Computed values

An O atom (bonded to 1 Ga and 3 Zn; 3.63 Å from the defect) at an O vacancy holding one H (charge -1; as H on metal; the missing O was bonded to 2 In and 1 Ga; nearest metals Zn at 1.7 Å, In at 2.0 Å, In at 2.5 Å, Zn at 3.0 Å and Ga at 3.5 Å) in amorphous InGaZnO4 (cooled at 270 K/ps) was studied in r2SCAN (remark: not checked against measurements; a learned potential made the glass; it may ionize in a larger cell; metals trap two of the electrons, and in HSE06 such forms are almost never as stable as charge +1; without the cell's charged background, about 0.2 eV higher per unit of positive charge; with the core hole its sign may differ), where its initial-state O 1s binding-energy shift (relative to its element's mean in the defect-free film) equals 0.69 eV and its initial-state O 1s binding-energy shift (relative to the same atom without the defect) equals 0.41 eV.